Calculated properties

Formula & Symmetry & Method & Remark & E_f [eV atom⁻¹] \\
\hline
Ti₆SiC₂N₂ & C2/m & MS0 & doubtful: it includes the strain energy of another functional's geometry & -0.96 \\
BeMnTe₂ & Cm & SCAN+rVV10 & not the ground state; doubtful: it includes the strain energy of another functional's geometry & -0.39 \\
AlAuHf & P6̄2m & HSE06 hybrid DFT & doubtful: it includes the strain energy of another functional's geometry & -0.63 \\
Ag₃Ba₂Se₂S₂ & I4/mmm & DFT (PBEsol) & - & -0.96 \\
W₂CdZnSe₈ & P2 & HSE06 hybrid DFT & doubtful: it includes the strain energy of another functional's geometry & -0.16 \\
Co₂Fe₂SiGe & Pmn2₁ & vdW-DF-cx & doubtful: it includes the strain energy of another functional's geometry & -0.25 \\
Y4InS3 & I4/mmm & HSE06 hybrid DFT & - & -1.75 \\
AuAg₃S₂ & Ibam & DFT-LDA & doubtful: it includes the strain energy of another functional's geometry & 0.00 \\
Cr2Co3Ni3 & Fmmm & PET-OMat-S (machine-learned potential) & - & 0.04 \\
PtNi2Ag3O6 & C2/m & HSE06 hybrid DFT & doubtful: it includes the strain energy of another functional's geometry & -0.67 \\
Al₄Pt₂Mn & R3̄m & DFT-LDA & doubtful: it includes the strain energy of another functional's geometry & -0.79 \\
ZrSHBr & R3m & DFT-LDA & doubtful: it includes the strain energy of another functional's geometry & -1.48 \\
RhIrTi₂ & Cmcm & HSE06 hybrid DFT & doubtful: it includes the strain energy of another functional's geometry & -1.03 \\
Hf3ZrRe8 & P3m1 & DFT (PBEsol) & - & -0.37 \\
ScRu4Sn6 & I-42m & optB86b-vdW & doubtful: it includes the strain energy of another functional's geometry & -0.26 \\
Zn₂Ba₂PAsO & Cm & GAM & doubtful: it includes the strain energy of another functional's geometry & -0.86 \\
MoV₂Si & Ama2 & PET-MAD-S 1.6 (machine-learned potential) & - & -0.51 \\
Y2Zn2Al & P4/mbm & DFT (PBEsol) & - & -0.41 \\
ZrAsS & Immm & r2SCAN-L & doubtful: it includes the strain energy of another functional's geometry & -1.36 \\
Bi₃Sc₆TeS₂ & C2/m & r2SCAN+SOC & doubtful: it includes the strain energy of another functional's geometry & -1.27 \\
Hf5In2 & C2/m & HSE06 hybrid DFT & doubtful: it includes the strain energy of another functional's geometry & -0.12 \\
BiTi & P4/nmm & r2SCAN+D3(BJ) & - & -0.22 \\
Hf3S2SeTe3 & R3 & mBEEF & doubtful: it includes the strain energy of another functional's geometry & -1.23 \\
Ru₃Mn & Pmmn & r2SCAN meta-GGA & - & 0.13 \\